Simulation summary

o-HfO2 (space group Pca2_1, orthorhombic), F_O–Sc_Hf center, charge -1, spin 1/2, on the O site with 3 Hf at a mean 2.10 Å, about C1 symmetry, nucleus: Sc with 6 O at 2.11 to 2.36 Å and 1 F at 2.14 Å, part of the defect, 3.89 Å from the atom with the most spin
functional: r2SCAN on HSE06 geometries
remark: not checked against measurements; this charge is never the stable one; the electron may be partly the host's own
quadrupole coupling eQVzz/h of ⁴⁵Sc: 13.6 MHz

hexagonal La2O3, Sc_La center, charge -1, spin 1/2, about Cs symmetry, nucleus: Sc with 4 O at 2.00 to 2.02 Å, part of the defect, 3.52 Å from the atom with the most spin
functional: DD-PBE0 on HSE06 geometries
remark: not checked against measurements; the cell is far too small for this state
quadrupole coupling eQVzz/h of ⁴⁵Sc: -32.7 MHz

4H-SiC (space group P6_3mc, hexagonal), Sc_Si–F_i center, 4H polytype, charge -1, spin 1/2, on the quasi-cubic site of Si, about C1 symmetry, nucleus: Sc with 1 F at 2.11 Å and 4 C at 2.11 to 2.26 Å, part of the defect, 2.26 Å from the atom with the most spin
functional: HSE06
remark: not checked against measurements; this charge is never the stable one
quadrupole coupling eQVzz/h of ⁴⁵Sc: 17.5 MHz
field-gradient asymmetry η: 0.75

wurtzite GaN (space group P63mc), Mn on Ga's site next to Sc on Ga's site, charge +2, spin 1, about Cs symmetry, nucleus: Sc with 4 N at 2.04 to 2.14 Å, part of the defect, 3.18 Å from the atom with the most spin
functional: r2SCAN on HSE06 geometries
remark: not checked against measurements
quadrupole coupling eQVzz/h of ⁴⁵Sc: -10.4 MHz

wurtzite AlN (space group P6_3mc, hexagonal), Hf_Al–Sc_Al center, charge 0, spin 1/2, about C1 symmetry, nucleus: Sc with 4 N at 2.05 to 2.11 Å, part of the defect and with the most spin
functional: r2SCAN on HSE06 geometries
remark: not checked against measurements
quadrupole coupling eQVzz/h of ⁴⁵Sc: 16.4 MHz

MgO (space group Fm-3m, cubic), Li_Mg–Sc_Mg center, charge +1, spin 1/2, about Cs symmetry, nucleus: Sc with 6 O at 2.06 to 2.13 Å, part of the defect, 3.6 Å from the atom with the most spin
functional: HSE06
remark: not checked against measurements; HSE06, which gave the structure, may spread the hole too far
quadrupole coupling eQVzz/h of ⁴⁵Sc: 2.92 MHz
field-gradient asymmetry η: 0.36